First-principles data

r²SCAN predicts that Mn on the Al site at the coincidence interface between NiAl(110) and Si-terminated 3C-SiC(111) (minimum-energy site, areal solute density 1/1.16 nm⁻², commensurate 10:14 surface cells, θ = 10.9°, ε(SiC) = 1.4%, -0.6%) (remark: an idealized interface, with no sites tried inside the SiC) has a nearest Ni neighbour distance from the Mn solute of 2.51 Å, a nearest Si neighbour distance from the Mn solute of 2.65 Å, a nearest Al neighbour distance from the Mn solute of 2.75 Å, a nearest C neighbour distance from the Mn solute of 3.01 Å, a net Bader charge of the Mn solute of 0.62 e and a μ_Hirshfeld(Mn solute) of 3.80 Bohr magnetons.